Calculated properties

1. Mn₄SbTe₄ (space group I-4), wavelength: 633, thickness: 10: r2SCAN, for the best-conducting or the mean polarisation (remark: above a zero of ε1 at 0.15 eV that is too damped to count) energy of the lowest-lying plasmon mode for the most conducting or the mean polarization 14.70 eV
2. Sc₄AlO₃ (scandium aluminum oxide) (space group P6₃/mmc): r2SCAN, for the best-conducting or the mean polarisation (remark: above a zero of ε1 at 0.38 eV that is too damped to count) energy of the lowest-lying plasmon mode for the most conducting or the mean polarization 14.17 eV